First-principles data

| compound | symmetry | case | method | remark | result |
|---|---|---|---|---|---|
| w-aluminum nitride | - | K on the Al site, charge +1, spin 3/2, about C3v symmetry, nucleus: Al with 4 N at 1.86 to 1.91 Å, 1.91 Å from the atom with the most spin, mean of 3 alike | DFT-HSE06 | a state with opposed spins is lower; the ground state is unsure | e²qQ/h of ²⁷Al 6.92 MHz; quadrupolar asymmetry parameter ηQ 0.67; spin density integrated over the atom's Voronoi cell 0.001 electrons; integrated s spin density inside the atomic PAW sphere -0.003 electrons; Np↑ − Np↓ in the atom's PAW sphere -0.005 electrons; integrated d spin density inside the atomic PAW sphere 0.004 electrons |
| α-Al2O3 | R-3c | Zr on Al's site next to interstitial H, charge -2, spin 1, about C3 symmetry, nucleus: Al with 6 O at 1.81 to 1.99 Å, 3.64 Å from the atom with the most spin, mean of 3 alike | r2SCAN on HSE06 geometries | - | e²qQ/h of ²⁷Al -4.73 MHz; spin density integrated over the atom's Voronoi cell 0.004 electrons |